First-principles data

| formula | symmetry | system | theory | net spin moment [μB per atom] |
|---|---|---|---|---|
| Ti3ZnAl3Si2 | P-62m | on the lattice of Sc3ZnAl3Si2 | LDA | 0.0 |
| RuHfK2O6 | #225 | - | PBEsol | 0.0 |